First-principles data

compound & symmetry & functional & elastic stiffness coefficient c$_{33}$ [GPa] & elastic stiffness coefficient c$_{44}$ [GPa] & elastic stiffness coefficient c$_{66}$ [GPa] & experiment \\
\hline
GdB$_6$ & Pm-3m & PBEsol & 479 & 50.0 & 50.0 & C44 = 42 GPa (single crystal, 200 K, ultrasonic) \\